Computed values

Within r2SCAN meta-GGA, a silicon dopant on an aluminum site in monoclinic Ni4Al (C2/m) (1 in every 6 substituted) is found to have a substitution energy of -0.06 eV. Within r²SCAN+SOC, a molybdenum dopant on an antimony site (site 2 of 2) in tetragonal La8Sb5Te (I-4) (1 in every 10 substituted) (remark: doubtful: it includes the strain energy of another functional's geometry) is found to have a substitution energy of 4.45 eV. A nickel dopant on a carbon site (2-fold site) in alpha-Mg2C3 (1 in every 24 substituted) was studied in HSE06 hybrid DFT, where its substitution energy equals 3.83 eV. Within DFT (PBEsol), a palladium dopant on a germanium site in tetragonal GeS2 (I-42d) (1 in every 10 substituted) is found to have a substitution energy of 2.50 eV. Within r2SCAN meta-GGA, Cd substituting for Ga in Mg5GaSn (P4/mmm) (1 in 8) is found to have a substitution energy of 0.46 eV. Within OFR2, a zinc dopant on a gallium site (next to 1 Fe and 10 Ga) in orthorhombic MnFeGa12 (Amm2) (1 in every 24 substituted) (remark: doubtful: it includes the strain energy of another functional's geometry) is found to have a substitution energy of -0.38 eV. A molybdenum dopant on a tantalum site in trirutile Ta2VO6 (1 in every 8 substituted) was studied in r2SCAN meta-GGA (remark: not the ground state), where its substitution energy equals 3.39 eV. A lithium dopant on a titanium site (7-fold site) in tetragonal Ti5Te4 (I4/m) (1 in every 15 substituted) was studied in r2SCAN meta-GGA, where its substitution energy equals 0.01 eV.